compound & symmetry & system & theory & remark & highest zone-center phonon frequency [cm⁻¹] \\
\hline
RuAuZn$_2$ intermetallic & Fm$\bar{3}$m, No. 225 & - & GGA-PBEsol & without LO-TO splitting & 206 \\
ScRhZn4 & F-43m & +2.4% uniaxial strain along [001], other dimensions held & r2SCAN meta-GGA & without LO-TO splitting & 329 \\
barium silver copper sulfide Ba$_2$AgCuS$_4$ & P4/mmm, No. 123 & - & PET-OMAD-S (machine-learned potential) & without LO-TO splitting & 295 \\
ZrTiSn intermetallic & P4/nmm, No. 129 & - & GGA-PBEsol & without LO-TO splitting & 282 \\
Sr$_2$Au$_3$Pb intermetallic & R$\bar{3}$m, No. 166 & - & PET-OMat-S (machine-learned potential) & without LO-TO splitting & 132 \\
SrLa$_2$S$_2$F$_4$ & I4/mmm, No. 139 & ε$_{biax}$ = -0.5% in the (001) plane & PET-MAD-S 1.6 (machine-learned potential) & without LO-TO splitting & 374 \\
MnFe$_2$Al$_3$ intermetallic & P4/mmm, No. 123 & 8 GPa & GGA-PBEsol & without LO-TO splitting & 380 \\
Rb$_2$PbF$_2$Cl$_2$ & I4/mmm, No. 139 & same cell size and shape as Cs$_2$PbF$_2$Cl$_2$ & GGA-PBEsol & without LO-TO splitting & 184 \\
ordered Rb$_{0.5}$Na$_{1.5}$Te & P$\bar{3}$m1, No. 164 & same cell size and shape as RbAg$_3$Te$_2$ & HSE06 hybrid DFT & without LO-TO splitting & 338 \\
Ca10CuAg & I4/mmm & -2.4% biaxial strain in the (110) plane & r2SCAN meta-GGA & without LO-TO splitting & 193 \\
CaLa$_2$Cu intermetallic & P4/mmm, No. 123 & - & GGA-PBEsol & without LO-TO splitting & 128 \\
SnGeSi & P3m1, No. 156 & - & GGA-PBEsol & without LO-TO splitting & 448 \\